formula, symmetry, system, functional, result
Zr6NO, No. 148, -, r2SCAN, density of states within about 0.2 eV of the Fermi level 0.595 states/eV per atom; shear modulus (Hill average) 67.07 GPa; Young's modulus (Hill average) 173.3 GPa; elastic constant C11 223.2 GPa; elastic constant C12 104.7 GPa; elastic constant C13 92.66 GPa
CoCu, No. 51, under 20 GPa, PET-OMat-S (machine-learned potential), bulk modulus 260 GPa